a-HfAl2O5, reaction Al-O + NH3 → Al-NH2 + H-O of one molecule with one Al-O bond, product state at one 1.8 Å bond chosen for a low-energy transition state, attacked Al bonded to 4 O, leaving O bonded to 3 Al at 120° and 131° to that bond; r²SCAN+rVV10 (remark: a learned potential made the glass; other bonds change too); atoms-in-molecules (AIM) charge on the Al undergoing attack 2.49 e; q_Bader(leaving O) -1.51 e; atoms-in-molecules (AIM) net charge of the molecule's nitrogen -1.65 e; net atomic charge of the transferred H from Bader analysis 0.64 e
a-Al2SiO5, reaction Al-O + H2O → Al-OH + H-O of one molecule with one Al-O bond, initial state with the molecule next to one typical site: 1.81 Å bond, target Al with 4 O neighbors, leaving O with 3 Al neighbors, angles to the bond 110° and 115°; r²SCAN+rVV10 (remark: a learned potential made the glass; other bonds change too); atoms-in-molecules (AIM) charge on the Al undergoing attack 2.49 e; q_Bader(leaving O) -1.66 e; atoms-in-molecules (AIM) net charge of the molecule's oxygen -1.39 e; net atomic charge of the transferred H from Bader analysis 0.66 e
a-Al2O3, reaction Al-O + CH3OH → Al-OCH3 + H-O of one molecule with one Al-O bond, at one 2.08 Å bond picked for a low transition state, with the attacked Al bonded to 5 O, and the leaving O to 3 Al at angles of 88° and 125° to the bond, before the molecule comes; r²SCAN+rVV10 (remark: a learned potential made the glass); atoms-in-molecules (AIM) charge on the Al undergoing attack 2.51 e; q_Bader(leaving O) -1.67 e
a-Zr2Al2O7, reaction Al-O + HF → Al-F + H-O of one molecule with one Al-O bond, at one 1.84 Å bond picked for a low transition state, with the attacked Al bonded to 5 O, and the leaving O to 2 Al and 1 Zr at angles of 99° and 106° to the bond, in the product; r²SCAN+rVV10 (remark: a learned potential made the glass; other bonds change too; the molecule falls apart with no barrier; the attacked bond doesn't fully break); atoms-in-molecules (AIM) charge on the Al undergoing attack 2.53 e; q_Bader(leaving O) -1.45 e; atoms-in-molecules (AIM) net charge of the molecule's fluorine -0.84 e; net atomic charge of the transferred H from Bader analysis 0.64 e
amorphous AlN, reaction Al-N + NH3 → Al-NH2 + H-N of one molecule with one Al-N bond, at one 1.86 Å bond picked for a low product, with the attacked Al bonded to 4 N, and the leaving N to 4 Al at angles of 94°, 101° and 139° to the bond, with the molecule beside it, before it reacts; r²SCAN+rVV10 (remark: a learned potential made the glass; other bonds change too); atoms-in-molecules (AIM) charge on the Al undergoing attack 2.40 e; q_Bader(leaving N) -2.34 e; atoms-in-molecules (AIM) net charge of the molecule's nitrogen -1.59 e; net atomic charge of the transferred H from Bader analysis 0.48 e
a-Al3O3N, reaction Al-N + H2O → Al-OH + H-N of one molecule with one Al-N bond, at one 1.78 Å bond picked as typical, with the attacked Al bonded to 2 O and 2 N, and the leaving N to 4 Al at angles of 94°, 110° and 116° to the bond, in the product; r²SCAN+rVV10 (remark: a learned potential made the glass; other bonds change too; the attacked bond doesn't fully break); atoms-in-molecules (AIM) charge on the Al undergoing attack 2.47 e; q_Bader(leaving N) -1.99 e; atoms-in-molecules (AIM) net charge of the molecule's oxygen -1.52 e; net atomic charge of the transferred H from Bader analysis 0.38 e